Calculated properties

Calculations on In1 S2 Sb1 Se1 (space group P2_1/m) with r2SCAN+rVV10 yield a single-layer electron affinity of 4.24 eV, a geometric thickness of one layer (without vdW radii) of 5.79 Å, a bulk layer spacing d of 6.23 Å and a minimum interlayer atom–atom distance of 3.20 Å.
With r2SCAN+rVV10, we obtain for sodium hexahydroxogermanate(IV) (space group R-3) a single-layer electron affinity of 1.23 eV, a geometric thickness of one layer (without vdW radii) of 3.53 Å, a lattice strain on going from bulk to free-standing monolayer of -0.6 %, a bulk layer spacing d of 4.42 Å and a minimum interlayer atom–atom distance of 1.97 Å.
Calculations on magnesium titanium iodide (MgTiI4) (space group P2/m) with r2SCAN+U+rVV10 yield a single-layer electron affinity of 3.23 eV, a geometric thickness of one layer (without vdW radii) of 3.32 Å, a lattice strain on going from bulk to free-standing monolayer of 0.0 %, a bulk layer spacing d of 6.85 Å and a minimum interlayer atom–atom distance of 4.26 Å.
With r2SCAN+rVV10, we obtain for tellurium (space group P6_3mc) a single-layer electron affinity of 4.37 eV, a geometric thickness of one layer (without vdW radii) of 3.62 Å, a lattice strain on going from bulk to free-standing monolayer of -0.2 %, a bulk layer spacing d of 6.60 Å and a minimum interlayer atom–atom distance of 3.80 Å.